1. NaCaTiBiO6 in F-43m: HSE density 5.524 g/cm³, mean distance to the nearest neighbour 2.115 Å, lattice constant a 7.938 Å, mean distance from the Ca site to its 12 nearest neighbours 2.807 Å